DFT results

Calculations on an I-on-Se substitution (next to 2 Ta and 1 Zr) in a sheet of TaZrHfSe<sub>6</sub> (1 in 18) with MACE-MPA-0 (machine-learned potential) yield an energy of substitution of 0.22 eV.